B3AlN3As (Pmm2) by GFN1-xTB (tight binding) (remark: without LO-TO splitting) → highest-frequency Γ mode without LO–TO splitting 1069 cm-1
BaSr2Ti3O9 (P-3m1), +0.8% uniaxial strain along [11-20] by SevenNet-0 (machine-learned potential) → atomic volume 12.6 A^3/atom
GaRu2Mn (R-3m), (10-10) biaxial strain, ε = +1.5% by PET-OMat-S (machine-learned potential) → energy difference ΔE with respect to the unstrained lattice 7.360 meV/atom, average in-plane stress (tensile positive) 5.708 GPa
BaAuSn (Pnma) by r²SCAN → D(E) averaged from about 0.4 eV below to about 0.4 eV above EF 0.538 states/eV per atom
NiCeSi (P63/mmc) by GGA-PBEsol → atomic volume 18.0 A^3/atom
BeCd4STe4 (R3m) by GGA-PBEsol → Hill shear modulus 16.47 GPa, Young's modulus E in the Hill approximation 44.19 GPa, C11 68.70 GPa, C12 32.93 GPa, C13 32.31 GPa
GaAl5P5N (P3m1) by GFN1-xTB (tight binding) → atomic volume 20.2 A^3/atom
In4RuIrBa2 (Amm2) by PET-OMat-S (machine-learned potential) → lowest optical phonon frequency at Γ (imaginary shown as negative) 47.52 cm-1
Ni2PdLu3 (P4/mmm) by MACE-MPA-0 (machine-learned potential) (remark: without LO-TO splitting) → highest-frequency Γ mode without LO–TO splitting 123 cm-1
Al2InN2P (P3m1) by GGA-PBEsol → formation energy per atom -0.48 eV atom⁻¹
Pd2TeSe3 (Pc), -0.75% biaxial strain in the (010) plane by rev-vdW-DF2 → maximum first-shell Te–neighbour separation r_max 2.713 Å, lattice strain Δd/d0 of the (010) planes 0.953 %
KCsH2I4 (I422) by SCAN → formation energy per atom -0.98 eV atom⁻¹